Computed values

According to r²SCAN+rVV10, CsPrS2 in R-3m has a shortest Pr–S distance of 2.89 Å and a shortest Cs–S distance of 3.50 Å.

According to r²SCAN+SOC, holes in Ag2InAlO4 in P-3m1 (remark: The undoped crystal's own electrons and holes change the coefficient by 10 μV/K or more up to 10¹⁸ per cm³ at 900 K, and the second set's often at heavier doping and lower temperature too. Those values hang on the gap, and on giving electrons and holes the same relaxation time. r2SCAN usually makes a gap too narrow. HSE06 gives these bands a gap of 2.03 eV) has a thermopower at 900 K for a doping level of 1e+18 cm⁻³ of 581 uV/K, a thermopower at 900 K for a doping level of 1e+19 cm⁻³ of 655 uV/K, a thermopower at 900 K for a doping level of 1e+20 cm⁻³ of 460 uV/K and a thermopower at 900 K for a doping level of 1e+21 cm⁻³ of 260 uV/K.

According to r2SCAN meta-GGA, Hf3C2N in Immm has a superconducting critical temperature T_c at μ* = 0.10 of 0.71 K and a superconducting critical temperature T_c at μ* = 0.16 of 0.00 K.

According to r²SCAN and r²SCAN+rVV10, Bi2MgTe4 in R-3m has a largest ω_LO among the polar modes of 238 cm-1.

At the r²SCAN+SOC level, hexagonal-diamond germanium (remark: The undoped crystal's own electrons and holes change the coefficient by 10 μV/K or more up to 10¹⁹ per cm³ at 300 K, up to 10¹⁹ at 600 K and up to 10²⁰ at 900 K, and the second set's often at heavier doping and lower temperature too. Those values, of which some even have their sign reversed, hang on the gap, and on giving electrons and holes the same relaxation time. r2SCAN can close a real gap. HSE06 gives these bands a gap of 0.29 eV) shows an intrinsic Seebeck coefficient at 300 K of -78 uV/K, an intrinsic Seebeck coefficient at 600 K of -110 uV/K and an intrinsic Seebeck coefficient at 900 K of -141 uV/K.

At the r2SCAN meta-GGA level, Fe5Ga in Cmmm shows a root-mean-square displacement of Fe along one axis at 0 K of 0.040 Å and a root-mean-square displacement of Ga along one axis at 0 K of 0.040 Å.

According to HSE06+SOC, holes in RbK2PdF5 in P4/mbm (remark: The holes are so heavy that they may hop rather than move in bands, which the calculation assumes) has a thermopower at 900 K for a doping level of 1e+18 cm⁻³ of 862 uV/K, a thermopower at 900 K for a doping level of 1e+19 cm⁻³ of 664 uV/K, a thermopower at 900 K for a doping level of 1e+20 cm⁻³ of 465 uV/K and a thermopower at 900 K for a doping level of 1e+21 cm⁻³ of 264 uV/K.

According to r2SCAN meta-GGA, Ti(TeO3)2 in P21/c has an ω_max of 886 cm-1, a highest zone-center longitudinal optical phonon frequency of 881 cm-1, a mean vibrational frequency of 352 cm-1, a Θ_D from the first moment of the phonon DOS of 675 K, a largest gap in the phonon spectrum of 69 cm-1 and a zero-point energy of 65.5 meV/atom.